formula  symmetry  system  method  average volume per atom [Å³/atom]
In₇GaSb₈  P-4m2  +1.6% uniaxial strain along [110]  DFT (LDA)  33.2